First-principles data

r2SCAN+rVV10 gives rock-salt HgTe [Fm$\bar{3}$m] a minimum principal-axis plasma energy ħω_p,min of 6.38 eV, a median-to-maximum ratio of the plasma frequencies along the three principal axes of 1, a flat-surface absorptance averaged over the solar spectrum of 38 %, a luminous transmittance in daylight (200 nm film) of 0.00 %, a LSPR quality factor −ε′/ε″ (λ = 555 nm) of 0.00 and a reflectance (555 nm) of 61 %. r²SCAN predicts that half-Heusler NiMgSb has a minimum principal-axis plasma energy ħω_p,min of 5.88 eV, a median-to-maximum ratio of the plasma frequencies along the three principal axes of 1, a flat-surface absorptance averaged over the solar spectrum of 45 %, a luminous transmittance in daylight (200 nm film) of 7 %, a LSPR quality factor −ε′/ε″ (λ = 555 nm) of 0.00 and a reflectance (555 nm) of 10 %. r²SCAN gives CdGa5O8 [F-43m] a minimum principal-axis plasma energy ħω_p,min of 2.88 eV, a median-to-maximum ratio of the plasma frequencies along the three principal axes of 1, a flat-surface absorptance averaged over the solar spectrum of 75 %, a luminous transmittance in daylight (10 nm film) of 93 %, a LSPR quality factor −ε′/ε″ (λ = 633 nm) of 0.00 and a reflectance (633 nm) of 8 %. r²SCAN gives Sc$_{3}$LiO$_{4}$ [I4/mmm] a minimum principal-axis plasma energy ħω_p,min of 3.74 eV, a median-to-maximum ratio of the plasma frequencies along the three principal axes of 1, a flat-surface absorptance averaged over the solar spectrum of 27 % and a luminous transmittance in daylight (20 nm film) of 54 %. r2SCAN+rVV10 gives SrNi2Si [P63/mmc] a minimum principal-axis plasma energy ħω_p,min of 1.60 eV, a median-to-maximum ratio of the plasma frequencies along the three principal axes of 1, a flat-surface absorptance averaged over the solar spectrum of 42 % and a luminous transmittance in daylight (10 nm film) of 36.8 %. r²SCAN predicts that Sc$_{3}$SeS$_{2}$ [P$\bar{3}$m1] has a minimum principal-axis plasma energy ħω_p,min of 4.64 eV, a median-to-maximum ratio of the plasma frequencies along the three principal axes of 1, a flat-surface absorptance averaged over the solar spectrum of 31 %, a luminous transmittance in daylight (200 nm film) of 0.00 %, a LSPR quality factor −ε′/ε″ (λ = 555 nm) of 1.62 and a reflectance (555 nm) of 64 %. r²SCAN gives NiAs-type ScTe a minimum principal-axis plasma energy ħω_p,min of 2.66 eV, a median-to-maximum ratio of the plasma frequencies along the three principal axes of 0.68, a flat-surface absorptance averaged over the solar spectrum of 58 %, a luminous transmittance in daylight (200 nm film) of 1 %, a LSPR quality factor −ε′/ε″ (λ = 555 nm) of 0.00 and a reflectance (555 nm) of 20 %. r2SCAN+rVV10 predicts that Nb$_{5}$Sr$_{4}$O$_{15}$ [C2/m] has a minimum principal-axis plasma energy ħω_p,min of 3.70 eV, a median-to-maximum ratio of the plasma frequencies along the three principal axes of 0.99, a flat-surface absorptance averaged over the solar spectrum of 46 %, a luminous transmittance in daylight (10 nm film) of 98 %, a LSPR quality factor −ε′/ε″ (λ = 633 nm) of 0.00 and a reflectance (633 nm) of 22 %. r²SCAN predicts that Ta$_{3}$ZrN$_{4}$ [Pm$\bar{3}$m] has a minimum principal-axis plasma energy ħω_p,min of 10.00 eV, a median-to-maximum ratio of the plasma frequencies along the three principal axes of 1, a flat-surface absorptance averaged over the solar spectrum of 8 %, a luminous transmittance in daylight (10 nm film) of 35 %, a LSPR quality factor −ε′/ε″ (λ = 633 nm) of 4.77 and a reflectance (633 nm) of 92 %. GGA-PBEsol gives SnInNi$_{3}$Se$_{2}$ [R$\bar{3}$m] (wavelength: 633, thickness: 10) a minimum principal-axis plasma energy ħω_p,min of 2.70 eV, a median-to-maximum ratio of the plasma frequencies along the three principal axes of 1, a reflectance (633 nm) of 51 %, a LSPR quality factor −ε′/ε″ (λ = 633 nm) of 0.00, a CIELAB L* of 76 and an a* value of -1. GGA-PBEsol predicts that Ti4MoTe4 [I4/m] (wavelength: 633, thickness: 10) has a minimum principal-axis plasma energy ħω_p,min of 2.13 eV, a median-to-maximum ratio of the plasma frequencies along the three principal axes of 0.91, a reflectance (633 nm) of 51 %, a LSPR quality factor −ε′/ε″ (λ = 633 nm) of 0.00, a CIELAB L* of 74 and an a* value of 3. GGA-PBEsol predicts that ZnSc$_{2}$N [P6$_{3}$/mmc] (wavelength: 633, thickness: 10) has a minimum principal-axis plasma energy ħω_p,min of 2.28 eV, a median-to-maximum ratio of the plasma frequencies along the three principal axes of 1, a width of the transparency window above the lowest plasmon of 0.00 eV, a reflectance (633 nm) of 38 %, a LSPR quality factor −ε′/ε″ (λ = 633 nm) of 0.01 and a CIELAB L* of 67. r²SCAN gives Rb2LaNb2O7 [Cmcm] a minimum principal-axis plasma energy ħω_p,min of 0.03 eV, a median-to-maximum ratio of the plasma frequencies along the three principal axes of 0.97, a flat-surface absorptance averaged over the solar spectrum of 78 %, a luminous transmittance in daylight (10 nm film) of 95 %, a LSPR quality factor −ε′/ε″ (λ = 633 nm) of 0.00 and a reflectance (633 nm) of 6 %. r²SCAN gives Mn$_{3}$NbHf$_{2}$ [P2$_{1}$/m] (wavelength: 633, thickness: 10) a minimum principal-axis plasma energy ħω_p,min of 2.41 eV, a median-to-maximum ratio of the plasma frequencies along the three principal axes of 0.80, a reflectance (633 nm) of 54 %, a LSPR quality factor −ε′/ε″ (λ = 633 nm) of 0.00, a CIELAB L* of 79 and an a* value of 0.00. r²SCAN predicts that In$_{3}$NbTi$_{4}$ [I4/mmm] (wavelength: 633, thickness: 10) has a minimum principal-axis plasma energy ħω_p,min of 1.57 eV, a median-to-maximum ratio of the plasma frequencies along the three principal axes of 1, a reflectance (633 nm) of 57 %, a LSPR quality factor −ε′/ε″ (λ = 633 nm) of 0.00, a CIELAB L* of 80 and an a* value of -2. r2SCAN+rVV10 predicts that GaTa4Te4Se4 [F-43m] (wavelength: 633, thickness: 10) has a minimum principal-axis plasma energy ħω_p,min of 0.62 eV, a median-to-maximum ratio of the plasma frequencies along the three principal axes of 1, a width of the transparency window above the lowest plasmon of 0.00 eV, a reflectance (633 nm) of 33 %, a LSPR quality factor −ε′/ε″ (λ = 633 nm) of 0.00 and a CIELAB L* of 64. r2SCAN+rVV10 gives In$_{4}$As$_{3}$Te [I$\bar{4}$2m] a minimum principal-axis plasma energy ħω_p,min of 3.36 eV, a median-to-maximum ratio of the plasma frequencies along the three principal axes of 1, a flat-surface absorptance averaged over the solar spectrum of 64 % and a LSPR quality factor −ε′/ε″ (λ = 250 nm) of 0.42. r²SCAN predicts that LaCa$_{3}$Te$_{4}$ [Pm$\bar{3}$m] has a minimum principal-axis plasma energy ħω_p,min of 2.88 eV, a median-to-maximum ratio of the plasma frequencies along the three principal axes of 1, a flat-surface absorptance averaged over the solar spectrum of 76 %, a luminous transmittance in daylight (10 nm film) of 91 %, a LSPR quality factor −ε′/ε″ (λ = 633 nm) of 0.00 and a reflectance (633 nm) of 11 %. r²SCAN predicts that Al$_{5}$ZnO$_{8}$ [F$\bar{4}$3m] has a minimum principal-axis plasma energy ħω_p,min of 3.05 eV, a median-to-maximum ratio of the plasma frequencies along the three principal axes of 1, a flat-surface absorptance averaged over the solar spectrum of 61 %, a luminous transmittance in daylight (10 nm film) of 96 %, a LSPR quality factor −ε′/ε″ (λ = 633 nm) of 0.00 and a reflectance (633 nm) of 3 %. GGA-PBEsol gives NaCd2 [P6/mmm] (wavelength: 633, thickness: 10) a minimum principal-axis plasma energy ħω_p,min of 6.33 eV, a median-to-maximum ratio of the plasma frequencies along the three principal axes of 0.77, a reflectance (633 nm) of 81 %, a LSPR quality factor −ε′/ε″ (λ = 633 nm) of 1.27, a CIELAB L* of 93 and an a* value of -1. GGA-PBEsol predicts that Sc$_{4}$O [Cmce] (wavelength: 633, thickness: 10) has a minimum principal-axis plasma energy ħω_p,min of 1.78 eV, a median-to-maximum ratio of the plasma frequencies along the three principal axes of 0.55, a reflectance (633 nm) of 53 %, a LSPR quality factor −ε′/ε″ (λ = 633 nm) of 0.16, a CIELAB L* of 75 and an a* value of 4. r²SCAN predicts that La3Ta2N6 [I4/mmm] has a minimum principal-axis plasma energy ħω_p,min of 0.37 eV, a median-to-maximum ratio of the plasma frequencies along the three principal axes of 1, a flat-surface absorptance averaged over the solar spectrum of 69 %, a luminous transmittance in daylight (200 nm film) of 13 %, a LSPR quality factor −ε′/ε″ (λ = 555 nm) of 0.00 and a reflectance (555 nm) of 28 %. r²SCAN gives Sr2Ir [Fm-3m] a minimum principal-axis plasma energy ħω_p,min of 3.36 eV, a median-to-maximum ratio of the plasma frequencies along the three principal axes of 1, a flat-surface absorptance averaged over the solar spectrum of 55 %, a luminous transmittance in daylight (200 nm film) of 0.00 %, a LSPR quality factor −ε′/ε″ (λ = 555 nm) of 0.00 and a reflectance (555 nm) of 33 %. GGA-PBEsol predicts that Zr$_{2}$CS MAX phase (wavelength: 633, thickness: 10) has a minimum principal-axis plasma energy ħω_p,min of 2.68 eV, a median-to-maximum ratio of the plasma frequencies along the three principal axes of 1, a reflectance (633 nm) of 49 %, a LSPR quality factor −ε′/ε″ (λ = 633 nm) of 0.00, a CIELAB L* of 73 and an a* value of 1.